crystal; symmetry; system; method; remark; result
L12 AgAu3; -; -; PW91; -; average DOS within approximately ±0.4 eV of the Fermi level 0.284 states/eV per atom
monoclinic PtSSe; P2_1/m, monoclinic; P replacing Se (P_{Se}), 25% P; LDA; doubtful: the average over energy may be far from the value at the Fermi level itself, and can even change the other way; average DOS within approximately ±0.4 eV of the Fermi level 0.200 states/eV per atom
Au5Sn; R32; -; LDA; doubtful; average DOS within approximately ±0.4 eV of the Fermi level 0.245 states/eV per atom
rhombohedral C4HfTa3; R-3m, rhombohedral; P replacing C (P_{C}) (next to 2 Hf and 4 Ta), under +3% of biaxial strain in the (111) plane, 1 in 16; r²SCAN; -; average DOS within approximately ±0.4 eV of the Fermi level 0.302 states/eV per atom
monoclinic Se4SnTi; P2/m, monoclinic; As replacing Se (As_{Se}) (next to 1 Sn and 2 Ti), 1 in 16; r²SCAN+D3(BJ); -; average DOS within approximately ±0.4 eV of the Fermi level 0.224 states/eV per atom
hexagonal Co6MoTa; P-6m2, hexagonal; neutral Co vacancy (V_{Co}) (site 2 of 2), 24-atom cell; LDA; -; average DOS within approximately ±0.4 eV of the Fermi level 1.021 states/eV per atom
trigonal Al2Ga4N5P; P3m1, trigonal; neutral Ga vacancy (V_{Ga}) (site 3 of 4), 36-atom cell; PBE; -; average DOS within approximately ±0.4 eV of the Fermi level 0.066 states/eV per atom
cubic Ga3Li; Pm-3m, cubic; Hf replacing Li (Hf_{Li}), 1 in 8; MS2; -; average DOS within approximately ±0.4 eV of the Fermi level 0.341 states/eV per atom
Ru3Ga4; C2/m; Ag substituting for Ru (8-fold site), under -0.5% of biaxial strain in the (100) plane, 16.7% Ag; PBEsol; -; average DOS within approximately ±0.4 eV of the Fermi level 0.647 states/eV per atom
S5Se2Sn4Te; -; 2D sheet; PBE; doubtful; average DOS within approximately ±0.4 eV of the Fermi level 0.116 states/eV per atom
triclinic La9Pd4Pt2; P1, triclinic; -; PBEsol; -; "average DOS within approximately ±0.4 eV of the Fermi level 1.010 states/eV per atom; mixing enthalpy with respect to R-3 La3Pt2 and R-3 La3Pd2 -2.004 meV/atom"
trigonal ordered SnS1.5Te0.5; P3m1, trigonal; Bi replacing Te (Bi_{Te}), 1 in 4; PBEsol; -; average DOS within approximately ±0.4 eV of the Fermi level 0.266 states/eV per atom
orthorhombic AlNaTe2; Amm2, orthorhombic; neutral Al antisite on the Na site (Al_{Na}), 36-atom cell; r²SCAN+D3(BJ); -; average DOS within approximately ±0.4 eV of the Fermi level 0.263 states/eV per atom
B2 MgLu; Pm-3m; neutral Lu vacancy, 32-atom cell; LDA; -; average DOS within approximately ±0.4 eV of the Fermi level 0.963 states/eV per atom
trigonal S2Se2SnW; P3m1, trigonal; -; rVV10; -; average DOS within approximately ±0.4 eV of the Fermi level 0.272 states/eV per atom
orthorhombic Pt3Ru5; Pmm2, orthorhombic; -; r²SCAN; -; average DOS within approximately ±0.4 eV of the Fermi level 1.143 states/eV per atom